Computed values

Q: What does r²SCAN give for Zr3Cu4P2 (P-62m, no. 189)?
A: The reflectance (450 nm) is 49 %, the reflectance (550 nm) is 48 %, the reflectance (633 nm) is 50 % and the reflectance (650 nm) is 51 %.

Task: estimate the r²SCAN result for LaZn11 (I41/amd).
Answer: mean Bader basin volume (La) 22.4 Å³ and mean Bader basin volume (Zn) 15.1 Å³

Q: What does HSE06 give for KEuP3O9 (P-6c2)?
A: The calculated least direct gap is 2.62 eV.

Q: What does r²SCAN give for La3Mg3PtAu2 (P-62m, no. 189)?
A: The field gradient Vzz (La) is -2.01 ×10²¹ V/m², the field gradient's asymmetry (La) is 0.91, the quadrupole coupling size (La) is 10.0 MHz, the highest NQR line (La) is 1.96 MHz, the field gradient Vzz (Mg) is 0.81 ×10²¹ V/m² and the field gradient's asymmetry (Mg) is 0.35.

Task: estimate the r²SCAN result for Sc3Nb2WC6 (C2/m, no. 12).
Answer: formation energy -0.7 eV per atom

Task: estimate the r²SCAN result for MgAg2Au6 (C2/m).
Answer: electrons per atom (filled shells, Ag 4d) 9.9, band centre from the Fermi level (filled shells, Ag 4d) -4.55 eV, electrons per atom (filled shells, Au 5d) 9.8 and band centre from the Fermi level (filled shells, Au 5d) -4.42 eV

Task: estimate the r²SCAN result for Y2Pt4Ga3Sn (P-4m2).
Answer: volume 19 Å³ per atom

Q: What does r²SCAN give for NiPd9Sn2 (P4/mmm, no. 123)?
A: The density is 11.2 g/cm³.

Q: What does r²SCAN give for NbZn (P4/mmm, no. 123)?
A: The interband ε2 (3 eV) is 23 and the interband ε2 (5 eV) is 5.8.

Task: estimate the r²SCAN+rVV10 result for BiXeF9 (P-1, no. 2).
Answer: distance to the next valence band 0.01 eV

Q: What does r²SCAN give for Pd8ZnSb2 (Immm)?
A: The volume is 16 Å³ per atom.

Task: estimate the r²SCAN result for KVO2(HPO4) (Pbca, no. 61).
Answer: volume 13 Å³ per atom

Q: What does r²SCAN+rVV10 give for C8H14CaCl2N6O4 (P-1, no. 2)?
A: The electron density of states mass is 9.9 m_e, the effective density of conduction states at 300 K is 7.8e+20 per cm³, the distance to the next conduction band is 0.01 eV, the hole mass is 38 m_e, the hole density of states mass is 14 m_e and the effective density of valence states at 300 K is 1.4e+21 per cm³.

Q: What does HSE06 give for KBBr4 (Pmn21)?
A: The calculated band gap is 5.9 eV.

Q: What does r²SCAN give for Sr2PdSi3 (Fmmm, no. 69)?
A: The nearest neighbours (Si–Si) is 2.38 Å, the nearest neighbours (Pd–Si) is 2.41 Å and the nearest neighbours (Sr–Pd) is 3.32 Å.

Q: What does HSE06 give for RbNaRuO4 (P2_1/m, no. 11)?
A: The sizes of the largest moments within atomic spheres (Ru) is 0.82 μB and the sizes of the largest moments within atomic spheres (O) is 0.18 μB.

Q: What does r²SCAN+rVV10 give for 1T-NiTe2 (P-3m1, no. 164)?
A: The interband ε2 (3 eV) is 7.7 and the interband ε2 (5 eV) is 5.3.

Q: What does r²SCAN give for Sr6Pd3Au (P21/m)?
A: The states at Fermi level with spin-orbit coupling is 0.47 per eV per atom.

Q: What does HSE06 give for CaMn2(P2O7)2 (P1)?
A: The sizes of the largest moments within atomic spheres (Mn) is 3.28 μB.

Q: What does r²SCAN give for Tl2PaOs3O12 (R-3m, no. 166)?
A: The volume is 16 Å³ per atom.

Task: estimate the r²SCAN result for Sc2RhIr (Fm-3m, no. 225).
Answer: states at the Fermi level per eV per atom of its element (Sc 3d) 0.14, states at the Fermi level per eV per atom of its element (Rh 4d) 0.40 and states at the Fermi level per eV per atom of its element (Ir 5d) 0.17

Task: estimate the r²SCAN result for Y3IrAg (Fmmm, no. 69).
Answer: colour CIELAB (L*) 77, colour CIELAB (a*) 2, colour CIELAB (b*) 8 and colour CIELAB (C*) 9

Q: What does r²SCAN give for In5Ga (Cmmm)?
A: The mean Bader charge (In) is 0.03 e and the mean Bader charge (Ga) is -0.14 e.

Task: estimate the r²SCAN result for Hf2Pd3Au (P4mm).
Answer: calculated band gap 0.0 eV

Q: What does r²SCAN give for NaLaGa4 (P-6m2, no. 187)?
A: The quadrupole coupling size (La) is 15.2 MHz and the highest NQR line (La) is 3.26 MHz.

Task: estimate the r²SCAN result for Sc6C2SeS3 (C2/m, no. 12).
Answer: colour CIELAB (L*) 61, colour CIELAB (a*) -7, colour CIELAB (b*) 0.00 and colour CIELAB (C*) 7

Q: What does r²SCAN give for YPd3Au4 (I4/mmm, no. 139)?
A: The field gradient Vzz (Y) is -2.39 ×10²¹ V/m² and the field gradient's asymmetry (Y) is 0.00.

Task: estimate the r²SCAN result for Tb3NiGe2 (Pnma).
Answer: electrons per atom (filled shells, Ge 4p) 3.2 and band centre from the Fermi level (filled shells, Ge 4p) -2.28 eV

Task: estimate the r²SCAN result for Sc12Pt6In (Im-3, no. 204).
Answer: plasma frequency 1.40 eV, rms Fermi velocity 1.47 ×10⁵ m/s, resistivity times mean free path 46.5 ×10⁻¹⁶ Ω m² and spin polarisation of current -15 %

Task: estimate the r²SCAN result for La2CoRuGe2 (P-4m2).
Answer: field gradient Vzz (La) -0.75 ×10²¹ V/m², field gradient's asymmetry (La) 0.21, quadrupole coupling size (La) 3.73 MHz, highest NQR line (La) 0.795 MHz, field gradient Vzz (Co) -6.02 ×10²¹ V/m² and field gradient's asymmetry (Co) 0.00

Task: estimate the r²SCAN+U result for Na3TiCl6 (P2_1/c, no. 14).
Answer: magnetisation 0.051 T

Task: estimate the r²SCAN result for Na4Tb3BiS8 (R-3m, no. 166).
Answer: nearest neighbours (Tb–S) 2.76 Å, nearest neighbours (Bi–S) 2.81 Å and nearest neighbours (Na–S) 2.89 Å